DFT results

We ran MACE-MPA-0 (machine-learned potential) on neutral Pd on the Pt site (next to 4 Pd, 6 Pt and 2 V) in Pd<sub>2</sub>Pt<sub>4</sub>V (C2/m) (relative to the pure elements, supercell of 28 atoms) and found that its defect formation enthalpy ΔH<sub>f</sub> is 0.09 eV.
We ran HSE06+D3(BJ) on S<sub>2</sub>Se<sub>2</sub>TaW (R3m) and found that its mean density of states in a window of roughly ±0.4 eV centred on E<sub>F</sub> is 0.287 states/eV per atom.
We ran vdW-DF2 on a sheet of Hf4ZrS8Te2 (C2/m) (1 layer) and found that its ionization energy is 5.23 eV.
When Ba<sub>2</sub>NiP (R3m) is calculated with DFT-r2SCAN (remark: doubtful: it includes the strain energy of another functional's geometry), the formation energy per atom is -0.70 eV atom⁻¹.
We ran DFT-r2SCAN on Sb substituting for Si in Al<sub>5</sub>Si (P31m) (sublattice concentration 1/12) (remark: doubtful: the k-mesh, or the interpolation on it, may be too coarse) and found that its a-axis length is 4.895 Å and its unit cell dimension c is 4.567 Å.
We ran r²SCAN-L on Cd substituting for Mg (13-fold site) in Hf<sub>2</sub>Mg<sub>2</sub>Pt<sub>3</sub> (R3m) (sublattice concentration 1/8) (remark: doubtful: it includes the strain energy of another functional's geometry) and found that its substitution energy E<sub>sub</sub> is 0.78 eV.
When In<sub>2</sub>SnSrZn (I4mm) is calculated with BEEF-vdW (remark: doubtful: it includes the strain energy of another functional's geometry), the formation energy per atom is -0.27 eV atom⁻¹.
When B<sub>4</sub>CeNi (I4/mmm) is calculated with r²SCAN+rVV10, the mean density of states in a window of roughly ±0.4 eV centred on E<sub>F</sub> is 0.823 states/eV per atom.